formula & symmetry & functional & result \\
\hline
chalcopyrite cadmium tin diarsenide & I-42d, No. 122 & DFT (r2SCAN) & volume 28.4 Å³/atom \\
hexagonal PtTh₂P₂ & P6₃/mmc, No. 194 & DFT (r2SCAN) & bulk modulus 141 GPa \\